Computed values

Mg2NiO3 in #164 was studied in PBEsol+DMFT, where its largest long-lived d-shell local moment in the paramagnetic state equals 1.887 μB and its max. instantaneous d moment equals 1.915 μB. Within PBEsol+DMFT, the (100) surface of TiNbO4 in #51 (film thickness 3.9 Å) is found to have a largest long-lived d-shell local moment in the paramagnetic state of 0.494 μB and a max. instantaneous d moment of 1.488 μB. Within PBEsol+DMFT, VPt2S6 in #164 is found to have a largest long-lived d-shell local moment in the paramagnetic state of 0.996 μB and a max. instantaneous d moment of 1.964 μB. Within PBEsol+DMFT, a neutral ruthenium monovacancy in hexagonal perovskite Ba3LaRu2O9 (30-site supercell) is found to have a largest long-lived d-shell local moment in the paramagnetic state of 1.639 μB and a max. instantaneous d moment of 2.178 μB. The (001) surface of Cr2Rh3Pt4 in C2/m (15.3 Å film) was studied in PBEsol+DMFT (remark: not the ground state), where its largest long-lived d-shell local moment in the paramagnetic state equals 3.401 μB and its max. instantaneous d moment equals 3.691 μB. CrAu2 in I4/mmm was studied in PBEsol+DMFT, where its largest long-lived d-shell local moment in the paramagnetic state equals 4.363 μB and its max. instantaneous d moment equals 4.444 μB. A fluorine-for-oxygen substitution (next to 1 Cu and 2 W) in CuGaW2O8 in #15 (substituted fraction x = 1/32) was studied in PBEsol+DMFT, where its largest long-lived d-shell local moment in the paramagnetic state equals 0.000 μB and its max. instantaneous d moment equals 0.234 μB. Within PBEsol+DMFT, the (100) surface of BaRhPdSb2 in #129 (film thickness 4.7 Å) is found to have a largest long-lived d-shell local moment in the paramagnetic state of 0.063 μB, a max. instantaneous d moment of 1.166 μB and a quasiparticle mass renormalisation of 1.054. Within PBEsol+DMFT, MnNiGe in #63 is found to have a largest long-lived d-shell local moment in the paramagnetic state of 2.773 μB and a max. instantaneous d moment of 3.125 μB. A niobium-for-gallium substitution (site 2 of 2) in monoclinic Ga2Se3 (substituted fraction x = 1/12) was studied in PBEsol+DMFT, where its largest long-lived d-shell local moment in the paramagnetic state equals 1.759 μB and its max. instantaneous d moment equals 2.192 μB. Within PBEsol+DMFT, a two-dimensional structure of ZrVS2Se2 in #10 (thickness 1 layer) is found to have a largest long-lived d-shell local moment in the paramagnetic state of 1.064 μB, a max. instantaneous d moment of 1.958 μB and a quasiparticle mass renormalisation of 1.870. NbSnS2Se2 in #164 was studied in PBEsol+DMFT, where its largest long-lived d-shell local moment in the paramagnetic state equals 0.209 μB and its max. instantaneous d moment equals 1.711 μB. Within PBEsol+DMFT, a thin (0001)-oriented layer of VSn2 (t ≈ 7 Å, outermost Sn atoms replaced with Pb) is found to have a largest long-lived d-shell local moment in the paramagnetic state of 3.151 μB and a max. instantaneous d moment of 3.415 μB. Within PBEsol+DMFT, the (11-20) surface of RuPt2Au in #166 (film thickness 4.1 Å) is found to have a largest long-lived d-shell local moment in the paramagnetic state of 0.530 μB, a max. instantaneous d moment of 1.708 μB and a quasiparticle mass renormalisation of 1.206. A neutral ruthenium-on-platinum antisite defect in RuPt2 in #139 (27-site supercell) was studied in PBEsol+DMFT, where its largest long-lived d-shell local moment in the paramagnetic state equals 0.296 μB and its max. instantaneous d moment equals 1.616 μB. A neutral silver monovacancy in AgCrTiS4 in #24 (28-site supercell) was studied in PBEsol+DMFT, where its largest long-lived d-shell local moment in the paramagnetic state equals 3.036 μB and its max. instantaneous d moment equals 3.276 μB. A neutral Fe vacancy in FeCo3B4 in Pm (32-atom cell) was studied in PBEsol+DMFT, where its largest long-lived d-shell local moment in the paramagnetic state equals 0.712 μB and its max. instantaneous d moment equals 1.814 μB. Within PBEsol+DMFT, the (010) surface of MnAl2 in #70 (film thickness 3.9 Å) is found to have a largest long-lived d-shell local moment in the paramagnetic state of 2.754 μB and a max. instantaneous d moment of 3.059 μB. Within PBEsol+DMFT, MgScHfFe in #99 is found to have a largest long-lived d-shell local moment in the paramagnetic state of 0.301 μB, a max. instantaneous d moment of 1.700 μB and a quasiparticle mass renormalisation of 1.223. A tin-for-silicon substitution in CuSiO3 in #51 (substituted fraction x = 1/6) was studied in PBEsol+DMFT (remark: not the ground state), where its largest long-lived d-shell local moment in the paramagnetic state equals 0.869 μB and its max. instantaneous d moment equals 0.943 μB. A substitutional calcium impurity in fcc Co (substituted fraction x = 1/27) was studied in PBEsol+DMFT, where its largest long-lived d-shell local moment in the paramagnetic state equals 0.757 μB and its max. instantaneous d moment equals 1.620 μB. Within PBEsol+DMFT, Sc3TiCo16Au4 in #215 is found to have a largest long-lived d-shell local moment in the paramagnetic state of 0.829 μB, a max. instantaneous d moment of 1.630 μB and a quasiparticle mass renormalisation of 2.384. LiCr2IO6 in #146 was studied in PBEsol+DMFT, where its largest long-lived d-shell local moment in the paramagnetic state equals 2.887 μB and its max. instantaneous d moment equals 3.034 μB. Within PBEsol+DMFT, IrCo2Ni in #119 is found to have a largest long-lived d-shell local moment in the paramagnetic state of 0.753 μB and a max. instantaneous d moment of 1.630 μB. A manganese-for-nickel substitution in NiO in #166 (substituted fraction x = 1/14) was studied in PBEsol+DMFT, where its largest long-lived d-shell local moment in the paramagnetic state equals 4.774 μB and its max. instantaneous d moment equals 4.796 μB. Within PBEsol+DMFT, a neutral titanium monovacancy (site 1 of 2) in Ti3ZnO in #63 (30-site supercell) is found to have a largest long-lived d-shell local moment in the paramagnetic state of 0.218 μB and a max. instantaneous d moment of 1.655 μB. The (11-20) surface of Zr3NbC2N2 in #187 (film thickness 7.9 Å) was studied in PBEsol+DMFT, where its largest long-lived d-shell local moment in the paramagnetic state equals 0.178 μB, its max. instantaneous d moment equals 1.664 μB and its quasiparticle mass renormalisation equals 1.031. A thin (001)-oriented layer of Co2Pt (t ≈ 11 Å, outermost Co atoms replaced with Ni) was studied in PBEsol+DMFT, where its largest long-lived d-shell local moment in the paramagnetic state equals 1.232 μB, its max. instantaneous d moment equals 1.764 μB and its quasiparticle mass renormalisation equals 2.738. The (100) surface of MnAu3 in #139 (film thickness 8.0 Å) was studied in PBEsol+DMFT, where its largest long-lived d-shell local moment in the paramagnetic state equals 4.066 μB and its max. instantaneous d moment equals 4.125 μB. Within PBEsol+DMFT, a lead-for-magnesium substitution in MgMnP in #129 (substituted fraction x = 1/8) is found to have a largest long-lived d-shell local moment in the paramagnetic state of 3.197 μB and a max. instantaneous d moment of 3.407 μB. A neutral hydrogen monovacancy (site 2 of 2) in tetragonal Mg2CoH5 (32-site supercell) was studied in PBEsol+DMFT, where its largest long-lived d-shell local moment in the paramagnetic state equals 0.328 μB and its max. instantaneous d moment equals 1.204 μB. The (11-20) surface of RuRh3Co2 in #156 (film thickness 4.0 Å) was studied in PBEsol+DMFT, where its largest long-lived d-shell local moment in the paramagnetic state equals 1.654 μB and its max. instantaneous d moment equals 1.915 μB.